r2SCAN gives a neutral Ta vacancy in TaWC in P3m1 (27-atom cell) a density of states N(E) averaged over approximately EF ± 0.4 eV of 0.413 states/eV per atom.

PBE gives Pt10AuAlAsP in Pmm2, #25 a density of states N(E) averaged over approximately EF ± 0.4 eV of 0.468 states/eV per atom and a mixing enthalpy with respect to Pmmm Pt10AuAlP2 and Pmmm Pt10AuAlAs2 of 3.620 meV/atom.

PW91 gives Ni3CuAuAg3Sn4 in P2/m, #10 a density of states N(E) averaged over approximately EF ± 0.4 eV of 0.402 states/eV per atom.

PBE predicts that a neutral silicon interstitial in TaSiC2 in P6_3mc, #186 (32-atom host supercell) has a density of states N(E) averaged over approximately EF ± 0.4 eV of 0.316 states/eV per atom.